Calculated properties

the Σ93 (825)[11-2] symmetric tilt grain boundary in fcc Cu by RPBE (remark: not checked against measurements) -> W_sep 2.02 J/m2
Σ73 (981)[-111] symmetric tilt grain boundary in bcc W by r2SCAN meta-GGA (remark: not checked against measurements) -> W_sep 5.38 J/m2
the hcp Ru(0001) / 28.1 O atoms per nm² / hcp Ru(0001) junction, listed from the bottom up, close-packed rows parallel by r2SCAN meta-GGA (remark: this method missed its lab check; an idealized interface; a small or negative work is unsure; a lower structure may exist) -> W_sep,min 0.07 J/m2
Σ85 (920)[001] symmetric tilt grain boundary in fcc Rh by r2SCAN meta-GGA (remark: not checked against measurements) -> W_sep 3.91 J/m2